rev-vdW-DF2 run on NO adsorbed on Si/Ti-terminated Ti5Si3(0001) (remark: the program warned about an electronic state) finished: shortest bond from adsorbate N to surface Ti = 1.86 Å, shortest bond from adsorbate O to surface Ti = 2.12 Å, N-O bond length within the adsorbate = 1.37 Å
r²SCAN+rVV10 run on pyridine adsorbed on fluorinated anatase TiO2(001), with 4.7 terminal F per nm², adsorbed without dissociation, 0.78/nm² (remark: the real surface's reconstruction is left out) finished: shortest bond from adsorbate N to surface Ti = 2.16 Å